Simulation summary

Within r2SCAN meta-GGA, NbV2B4 [#71] is found to have a ΔEf of -0.9 eV/atom. Within r2SCAN+U, NiCoPuO6 [#163] is found to have a ΔEf of -1.8 eV/atom. UH2I3 [#12] was studied in r2SCAN+rVV10, where its ΔEf equals -0.8 eV/atom. Ba2Zn3In5 [#72] was studied in r2SCAN meta-GGA, where its ΔEf equals -0.4 eV/atom. Y2HfCo [#62] was studied in r2SCAN meta-GGA, where its ΔEf equals 0.0 eV/atom. ordered Ba0.5Ca0.5Zn2 [#71] was studied in r2SCAN meta-GGA, where its ΔEf equals -0.2 eV/atom. LuMn2Si2 [#139] was studied in r2SCAN meta-GGA, where its ΔEf equals -0.6 eV/atom. LaMgPt2Zn2 [#164] was studied in r2SCAN meta-GGA, where its ΔEf equals -0.9 eV/atom. Within r2SCAN meta-GGA, Ca8Mg2Ga [#12] is found to have a ΔEf of -0.1 eV/atom. Ir5Sn6Bi [#107] was studied in r2SCAN meta-GGA, where its ΔEf equals -0.2 eV/atom. ZrCoRu2B [P4/mmm] was studied in r2SCAN meta-GGA, where its ΔEf equals -0.5 eV/atom. Sc2IrPdIn4 [Amm2] was studied in r2SCAN meta-GGA, where its ΔEf equals -0.6 eV/atom. Within r2SCAN+rVV10, NbSeS [R3m] is found to have a ΔEf of -1.1 eV/atom. Within r2SCAN meta-GGA, Rb3Li2F5 [I4/mmm] is found to have a ΔEf of -3.0 eV/atom. Ta3Ru3Pt2 [#47] was studied in r2SCAN meta-GGA, where its ΔEf equals -0.5 eV/atom. Within r2SCAN meta-GGA, SrCuAgSn2 [#119] is found to have a ΔEf of -0.3 eV/atom.